First-principles data

According to DFT-HSE06, L10 IrNb has an energy of formation of -0.65 eV per atom.